compound	symmetry	case	functional	remark	valence band maximum below the vacuum level [eV]	lab value
(10-10)-oriented trigonal Mo2AlKO8 surface	P-3m1	9.7 Å film	DFT-r2SCAN	-	6.54	-
triclinic Mo3Se2S4	P1	two-dimensional crystal, 2 layers	PBE+D3(BJ)	doubtful	5.25	-
(010)-oriented monoclinic Al2GaIn2As5 surface	Cm	8.3 Å film	HSE06@PBE	-	5.49	-
(10-11)-oriented rhombohedral Sc2O3 surface	R-3c	6.6 Å film	DFT-PBEsol	-	7.78	-
orthorhombic SnO	Pmn21	two-dimensional crystal, 2 layers	DFT (LDA)	-	5.44	SnO (P4/nmm): ionisation energy 4.65 eV (film, p-type, measured in air, photoelectron spectroscopy in air)
(10-10)-oriented hexagonal AgCl surface	P63mc	10.9 Å film	DFT-PBEsol	-	6.42	AgCl (Fm-3m): ionisation energy 7.55 eV (UPS)
CaRb2H4	-	(001) slab, about 15 Å thick	DFT-PBEsol	-	4.03	-
(010)-oriented monoclinic ZrHfS4 surface	P21/m	3.8 Å film	DFT-HSE06	-	7.02	-